Crystal, Symmetry, Case, Functional, Work function φ [eV], observed
hexagonal ZrMoN₂, No. 187, "(112̄0) surface, 9.0 Å thick", LDA, 3.65, -
Ir (iridium), -, "(001) surface, 3.8 Å thick", GGA-PBEsol, 5.83, "work function = 5.67 eV (fcc, single crystal, (001) face)"